Calculated properties

Ru2MoAl7Co (Cm) by DFT (r2SCAN) => mean distance between the ruthenium site and the 12 closest atoms 2.719 Å